{"compound": "yttrium palladium oxide Y2Pd2O5", "space_group": "P4_2/m", "method": "Meep, on r2SCAN with the gap of HSE06", "wire-grid polarizer extinction ratio at 193 nm [dB]": 36.4, "transmission of the wire grid at 193 nm [%]": 28}